DFT results

With r2SCAN+rVV10, we obtain for the reaction O-H* + Hf(OtBu)4 → O-Hf(OtBu)3* + tBuOH (Hf(OtBu)4 = tetrakis(tert-butoxo)hafnium) at a full inhibitor layer of butylphosphonic acid (bound by BuPO3H2 + OH* → PC4H10O3* + H2O; 3.4 per nm²) on amorphous SiO2 with 4.1 OH per nm² (1.45 nm² cell) (remark: not checked against measurements; from a constrained structure, not a true saddle; one patch of a glass that a learned potential made; other bonds change too; the slab has a lower form) a transition-state level, with the zero of energy at the separated reactants of 5.80 eV.